crystal  symmetry  method  colour parameter L*  CIELAB a*  CIELAB b*  CIE 1976 a,b chroma
Ta4MoRh  #123  r²SCAN  82  1  6  6
Li4CeCu3F12  #204  r2SCAN+U  29  -1  -1  1
Y2MgCu3Ge4  #115  r²SCAN  77  1  2  2
Y6BiAs2P3  #12  r²SCAN  66  1  1  1
Bi2PtO4  #130  r²SCAN  54  -2  -3  4
YAg5Al2  #71  r²SCAN  81  4  13  14
Cu3Sb2  #72  r²SCAN  82  6  6  9
V3Ru3Si2  #160  r²SCAN  80  0.00  -2  2